Simulation summary

- Zr3N2 (No. 166): HSE mean atomic volume 14.4 A^3/atom
- Ca2NaPO (No. 123): r²SCAN mean atomic volume 18.9 A^3/atom
- PbGe3Si6 (No. 44): PET-OMAD-S (machine-learned potential) mean atomic volume 22.4 A^3/atom
- PbMgSnTe3 (Imm2): HSEsol mean atomic volume 30.2 A^3/atom